- Ti4VBi2 (I4/mcm): DFT-r2SCAN electrons per atom (filled shells, Bi 6p) 3.8, band centre from the Fermi level (filled shells, Bi 6p) -2.63 eV